First-principles data

When the silyl-transfer reaction Al(CH$_{3}$)$_{3}$ + SiH$_{4}$ → Al(SiH$_{3}$)(CH$_{3}$)$_{2}$ + CH$_{4}$ in the gas phase is calculated with transition-state theory with Eckart tunneling on ωB97M-V//ωB97X-D3(BJ) (remark: not checked against measurements), the log10 of the reaction efficiency k/k$_{coll}$ at 100 °C in the high-pressure limit is -22.4, the log10 of the reaction efficiency k/k$_{coll}$ at 200 °C in the high-pressure limit is -18.5, the log10 of the reaction efficiency k/k$_{coll}$ at 300 °C in the high-pressure limit is -15.8 and the log10 of the reaction efficiency k/k$_{coll}$ at 400 °C in the high-pressure limit is -13.9.
When Na on Mo's site in free-standing monolayer 2H-MoS2 is calculated with r2SCAN+rVV10 (remark: such values missed their lab check), the ε(-1/-2) − E$_{v}$ is 1.97 eV, the E$_{c}$ − ε(-1/-2) is -0.20 eV and the vacuum-aligned ε(-1/-2) is -4.19 eV.
When the etch step (*O)3Si(OH) + HCl(g) → (*O)3SiCl + H2O(g) (HCl replacing OH) on amorphous SiO2 with 4.1 OH per nm² (at a site where one Si atom starts bonded to O at 1.59, O at 1.61, O at 1.64, O at 1.65 Å, 1.45 nm² cell) is calculated with rev-vdW-DF2//r2SCAN+rVV10 (remark: r2SCAN+rVV10 missed its lab check on barriers; a lower path may exist; one patch of a glass that a learned potential made; one site of one small amorphous model; the surface is metastable, as it has a lower form), the energy barrier from the adsorbed state is 1.38 eV, the E$_{TS}$ − E$_{separated}$ reactants is 0.90 eV and the reverse reaction barrier with the products still adsorbed is 0.59 eV.
When cleavage of the GeOBr–Br bond in gas-phase GeOBr$_{2}$ is calculated with B2GP-PLYP-D3(BJ)//ωB97X-D3(BJ) (remark: not checked against measurements), the BDE(0 K) is 2.93 eV.
We ran r2SCAN+rVV10 with HSE06 band edges on Ta on Ge's site in cristobalite-like GeSe2 in I-42d (remark: such peaks were too low in GaN; this method missed its lab check on levels) and found that its luminescence peak if a centre of charge +1 captures an electron radiatively is 1.14 eV.
We ran r2SCAN+rVV10 on isolated Co atom on substrate-free 1H-MoSe$_{2}$ single layer with two side-by-side through-thickness Se divacancies (adatom at its adsorption site, supercell with 77 sheet atoms) (remark: the spin state depends on the k-mesh) and found that its HOMO level, with the atom-side vacuum level as zero is -5.12 eV and its LUMO energy relative to the vacuum level on the atom's side is -4.64 eV.
We ran LAK on r2SCAN geometries on a Ga atom (neighbours O at 1.83, 1.91, 1.99, 2.03 and 2.20 Å; nearest metal Zn at 2.98 Å; 2.49 Å from the defect) at an O vacancy (charge +2; the missing O was bonded to 1 In, 1 Ga and 2 Zn; nearest metals Zn at 1.7 Å, In at 2.3 Å, Ga at 2.5 Å, Zn at 3.1 Å and Zn at 3.3 Å) in amorphous indium gallium zinc oxide with an atomic ratio of In:Ga:Zn = 1:1:2 (remark: such values missed their lab check; a learned potential made the glass; includes a lasting rearrangement of the glass) and found that its gallium-71 quadrupolar coupling C_Q is -27.2 MHz and its quadrupolar asymmetry parameter η$_{Q}$ is 0.35.
When the reaction MoF6* → MoF5* + F* on Mo(110) precovered with 23.2 B per nm² (1.12 nm² cell) is calculated with RPBE//rev-vdW-DF2 (remark: only an estimate, as no saddle converged), the TS energy vs. gas-phase reactant is -0.20 eV.
When V_O in a-In-Ga-Zn-O (In:Ga:Zn = 2:1:2) (number of atoms: 161, sample index: 6) is calculated with r2SCAN + transition-state theory (remark: a learned potential made the glass; not checked against measurements; corrected for the glass's own relaxation), the E$_{a}$(D) of the defect (q = +2, 100–400 °C) is 1.63 eV and the base-10 logarithm of the diffusivity prefactor D$_{0}$ in cm²/s in the +2 charge state, 100–400 °C is -2.0.
When an O atom (bonded to 2 In, 1 Ga and 1 Zn; 3.47 Å from the defect) at interstitial H (charge +1; as a hydroxyl; nearest metals Zn at 2.2 Å, Ga at 2.3 Å, In at 2.4 Å, In at 2.6 Å and Zn at 2.7 Å) in amorphous InGaZnO$_{4}$ (a-InGaZnO$_{4}$) is calculated with LAK on r2SCAN geometries (remark: such values missed their lab check; a learned potential made the glass), the ¹⁷O quadrupolar coupling constant C_Q is -1.63 MHz.
We ran rev-vdW-DF2 on the band of the bend of OH bonded to three Zn (the higher in wavenumber of 2 such; 2 modes per cell) at the reacting site before the step O-H* + SiMe3(NMe2) → O-SiMe3* + HNMe2 on hydroxylated wz-ZnO(0001) with 5.6 OH per nm² in bridging positions (lateral cell size 1.1 nm²) (remark: not checked against measurements; the slab has an unscreened polarization field) and found that its IR intensity per cell with the field normal to the surface is 1.6 km/mol.
We ran scalar-relativistic r2SCAN on an isolated pair of neutral Ge and Sr atoms (lowest electronic state found, the interaction energy over the bare nuclei's repulsion) (remark: not checked against measurements) and found that its screening function φ(0.7 Å) is 0.0240, its screening function φ(0.8 Å) is 0.0164, its screening function φ(0.9 Å) is 0.0116, its screening function φ(1 Å) is 0.00845, its screening function φ(1.1 Å) is 0.00619 and its screening function φ(1.2 Å) is 0.00452.